Simulation summary

tenorite (cupric oxide) by PBE0 (remark: in its own antiferromagnetic order) => net magnetic moment 0.00 μB per atom
Ba3InN in P-1 by r2SCAN+rVV10 => net magnetic moment 0.00 μB per atom
Tl2PuS2Cl2 in Cmcm by r2SCAN+rVV10 => net magnetic moment 0.57 μB per atom
Rb4UPu3S8 (rubidium uranium plutonium sulfide) in R-3m, rhombohedral by r2SCAN+rVV10 => net magnetic moment 1.12 μB per atom
Co3TeO8 in C2/m, monoclinic by r2SCAN+U+rVV10 => net magnetic moment 0.00 μB per atom
CrH2Br6 in C2/c, monoclinic by r2SCAN+U+rVV10 => net magnetic moment 0.00 μB per atom
Li-Eu-Bi compound LiEuBi in Pnma, orthorhombic by r2SCAN+rVV10 => net magnetic moment 2.33 μB per atom
BaBi(PO4)2 in P-3, trigonal by r²SCAN => net magnetic moment 0.00 μB per atom
Sr-Mg compound Sr4Mg in I4/m, tetragonal by r²SCAN => net magnetic moment 0.00 μB per atom
Ba-Rh-Pd compound Ba8Rh2Pd in C2/m, monoclinic by r²SCAN => net magnetic moment 0.00 μB per atom
Ba6AgBi2I3 (barium silver bismuth iodide) in C2/m, monoclinic by r2SCAN+rVV10 => net magnetic moment 0.00 μB per atom
Y5AlGe2 (yttrium aluminum germanide) in I4/mcm, tetragonal by r²SCAN => net magnetic moment 0.00 μB per atom